Within r2SCAN, FePt3 (R-3m, #166) is found to have a B_0 of 240 GPa.